We ran PBE+U on Ba2FeWO6 [I4/mmm] and found that its formation energy is -2.68 eV/atom.
We ran HSE03 on Sc2InF9 [#65] and found that its theoretical band gap is 7.79 eV.
We ran PBEsol on W2VNb [#12] and found that its energy relative to the P2/m order with 50% unlike pairs is -2.495 meV/atom.
We ran HSEsol on 2H-AlCuO2 [#194] and found that its theoretical smallest direct gap is 4.008 eV.
We ran r2SCAN0 on BaPbZr2O6 [Pmm2] and found that its theoretical band gap is 5.92 eV.
When a 2D form of TaHf3S6Se2 (biaxial strain ε_∥ = +1.5%) is calculated with PBEsol, the work function is 5.25 eV.
We ran r²SCAN on Ba2ZrTiO6 [P4/mmm] (-0.8% uniaxial strain along [110]) and found that its volume is 13.8 Å³/atom.
We ran WC on YIn2N3 [P-3m1] and found that its formation energy is -0.51 eV/atom.